Computed values

Crystal & Space group & System & Functional & Result \\
\hline
La2MoN3 & Immm & - & DFT-LDA & dimensionless spin-fluctuation-mediated repulsion μₛ 0.16 \\
Y4Si3 & I-43d & compare: mixture & RPBE against the same mixture relaxed again & ΔE_RPBE vs. competing-phase mixture 22 meV per atom \\
BaLa2PdO5 & P4/mbm & - & r2SCAN meta-GGA & magnetization M 0.00 Bohr magnetons per atom \\
Cu1 Pd1 Pt6 & Fm-3m, #225 & - & r2SCAN meta-GGA & density ρ 18.82 g/cc; formation energy with respect to competing phases 3 meV per atom; E_coh 5.35 eV per atom; total density of states (TDOS) at E_F 1.17 per eV per atom \\
B19 MoIr & Pmma, #51 & - & r2SCAN meta-GGA & modulus of rigidity (G) 184 GPa; elastic modulus 465 GPa \\
Ag8Cd15Al8TaO32 & I-4 & - & r2SCAN meta-GGA & calculated band-gap energy 0.00 eV \\
Al1 Ir3 Sc2 & Cmmm, #65 & - & DFT (PBEsol) & density ρ 12.61 g/cc; formation energy with respect to competing phases 25 meV per atom; total density of states (TDOS) at E_F 0.10 per eV per atom \\
Ca3Si2O7 & P21/c & - & r2SCAN meta-GGA & bulk elastic modulus 93 GPa \\
Bi1 In1 Te1 & Pnma, #62 & - & r²SCANh & calculated minimum direct energy gap 1.29 eV; density ρ 6.92 g/cc; formation energy with respect to competing phases -10 meV per atom \\
Cr1 H1 O4 Ti1(010) slab & Pmc21, #26 & - & r2SCAN meta-GGA & r²SCAN adsorption energy E_ads of molecularly adsorbed H2 -0.13 eV \\
HgIn4As4Se & R3m & interstitial Co & the study of a defect (r²SCAN+rVV10, against HSE06's band edges) & mid-gap defect formation energy in the most favourable chemical-potential limit 2.32 eV; formation energy of the interstitial with the Fermi level at midgap, referenced to the pure element 1.10 eV \\
Cd4BeSe5 & I-4 & - & DFT-LDA & modulus of rigidity (G) 21 GPa; elastic modulus 57 GPa \\